formula & symmetry & case & theory & remark & result \\
\hline
barium hafnium oxide (Ba4Hf3O10) & No. 139 & substitutional potassium on the barium site, site 4e at 0 0 0.3 & r²SCAN with HSE06 band edges & - & photoluminescence linewidth at 300 K for recombination of a conduction-band electron with the defect in charge state 0 0.62 eV \\
Mg2NF & No. 141 & vacant nitrogen site & r²SCAN with HSE06 band edges & further charges may be stable & photoluminescence linewidth at 300 K for recombination of a conduction-band electron with the defect in charge state +2 0.58 eV \\